Calculated properties

crystal; case; functional; remark; size of the vacuum-level shift from one face to the other [eV]
(100) slab in vacuum with 8 cation layers cleaved from bulk rock-salt MgO (space group Fm-3m); double-sided adsorption, 4 HF per side per (2×2) cell of 35 Å²; r2SCAN on r2SCAN+rVV10 geometries; "not checked against measurements; sensitive to the arrangement of H"; 0.00